DFT results

## Rb3TlCd2F9 (P-3m1)
r²SCAN results
nearest-neighbour bond length d(Cd–F): 2.20 Å
nearest-neighbour bond length d(Tl–F): 2.33 Å
nearest-neighbour bond length d(Rb–F): 3.17 Å

## C21H14INO2S (P-1, no. 2)
r2SCAN+rVV10 results
nearest-neighbour bond length d(C–H): 1.08 Å
nearest-neighbour bond length d(C–N): 1.30 Å
d_NN(C–C): 1.35 Å
nearest-neighbour bond length d(O–S): 1.44 Å
nearest-neighbour bond length d(C–I): 2.11 Å

## CrAg7 (Fm-3m, no. 225)
r²SCAN results
d_NN(Ag–Ag): 2.90 Å
nearest-neighbour bond length d(Cr–Ag): 2.90 Å

## Fe2NiAu (P4/mmm, no. 123)
r²SCAN results
d_NN(Fe–Fe): 2.60 Å
nearest-neighbour bond length d(Ni–Au): 2.60 Å

## CaCu5Si2 (Immm, no. 71)
r²SCAN results
nearest-neighbour bond length d(Cu–Si): 2.28 Å
nearest-neighbour bond length d(Ca–Si): 2.98 Å

## Mg2InBi2 (P21/m)
r2SCAN+rVV10 results
nearest-neighbour bond length d(Mg–Bi): 2.92 Å
nearest-neighbour bond length d(In–Bi): 3.05 Å

## Ac2CoFeO6 (P4/mmm, no. 123)
r2SCAN+U results
nearest-neighbour bond length d(Co–O): 1.93 Å
nearest-neighbour bond length d(Fe–O): 1.97 Å
nearest-neighbour bond length d(Ac–O): 2.77 Å

## TlGa2UBr8 (P2/m, no. 10)
r2SCAN+rVV10 results
nearest-neighbour bond length d(U–Br): 2.68 Å
nearest-neighbour bond length d(Ga–Br): 2.73 Å
nearest-neighbour bond length d(Tl–Br): 3.19 Å

## NiAl (R-3)
r²SCAN results
nearest-neighbour bond length d(Ni–Al): 2.42 Å

## Y6CoSb2 (P-62m)
r2SCAN+rVV10 results
nearest-neighbour bond length d(Y–Co): 2.85 Å
nearest-neighbour bond length d(Y–Sb): 3.20 Å

## KHAs2O6 (P21/c, no. 14)
r²SCAN results
nearest-neighbour bond length d(H–O): 0.99 Å
nearest-neighbour bond length d(As–O): 1.65 Å
nearest-neighbour bond length d(K–O): 2.70 Å

## Mg2ZrPt3 (P-3m1, no. 164)
r²SCAN results
nearest-neighbour bond length d(Mg–Pt): 2.72 Å
nearest-neighbour bond length d(Zr–Pt): 2.72 Å

## RhPd5In2 (Pbam, no. 55)
r²SCAN results
nearest-neighbour bond length d(Rh–Pd): 2.79 Å
d_NN(Pd–Pd): 2.81 Å
nearest-neighbour bond length d(Rh–In): 2.81 Å

## C15H12AuNO2 (P-1, no. 2)
r2SCAN+rVV10 results
nearest-neighbour bond length d(H–C): 1.08 Å
nearest-neighbour bond length d(N–C): 1.16 Å
nearest-neighbour bond length d(C–O): 1.22 Å
d_NN(C–C): 1.38 Å
nearest-neighbour bond length d(Au–C): 1.97 Å

## Nb2V4C3P3 (C2/c, no. 15)
r²SCAN results
nearest-neighbour bond length d(V–C): 2.06 Å
nearest-neighbour bond length d(Nb–C): 2.15 Å
nearest-neighbour bond length d(V–P): 2.45 Å

## TiCrB2 (Amm2, no. 38)
r²SCAN results
d_NN(B–B): 1.77 Å
nearest-neighbour bond length d(Cr–B): 2.21 Å
nearest-neighbour bond length d(Ti–B): 2.27 Å